Crystal  Case  Functional  ¹⁷O isotropic hyperfine coupling constant [MHz]  Anisotropic ¹⁷O hyperfine coupling constant b (A∥ = a + 2b) [MHz]  Quadrupolar coupling constant χ of oxygen-17 [MHz]  net unpaired spin inside the atomic Voronoi polyhedron [electrons]
baddeleyite-type hafnia  Ta at the Hf position adjacent to Y at the Hf position, charge +1, spin 1/2, about C1 symmetry, nucleus: O with 3 Hf at 2.06 to 2.17 Å, 2.6 Å from the atom with the most spin  PBEsol on HSE06 geometries  -10.6  -18.9  -1.67  0.122